- CsK2Rb2F5 (space group C2/m): r²SCAN m$_e$* 0.48 m_e
- Cd$_3$Al$_3$Sb$_2$AsSe$_3$ (space group Cm): AM05 m$_e$* 0.09 m_e
- Hf$_2$ZrTiS$_8$ (space group Pm): rVV10 (remark: doubtful) m$_e$* 0.63 m_e
- ScAgZrS$_4$ (space group Imma): PBEsol m$_e$* 0.20 m_e
- Na$_2$LiAg$_2$AuC$_6$ (space group C2): PBEsol (remark: doubtful) m$_e$* 0.36 m_e
- In$_2$PAs (space group C2/m): r²SCAN (remark: doubtful) m$_e$* 0.06 m_e
- Ga$_2$Al$_4$P$_3$As$_3$ (space group Pmm2): r²SCAN (remark: doubtful) m$_e$* 0.34 m_e
- TiGeO$_4$ (space group I-4m2), biaxially strained by +1.2% in the (001) plane: r²SCAN (remark: doubtful) m$_e$* 1.11 m_e
- Sb$_3$GaSe$_3$STe$_2$ (space group Cm): r2SCAN+D3(BJ) m$_e$* 0.38 m_e
- Mg$_2$Cd$_3$ZnTe$_6$ (space group C222): PBEsol m$_e$* 0.10 m_e
- In$_4$AlP$_4$As (space group Imm2): BEEF-vdW m$_e$* 0.07 m_e
- Ba3STe2 (space group I4/mmm): PBEsol (remark: doubtful) m$_e$* 0.37 m_e